* ZnSe (zinc(II) selenide): PBEsol+D3 computed band gap 1.18 eV; vs expt.: band gap = 2.7 eV (bulk)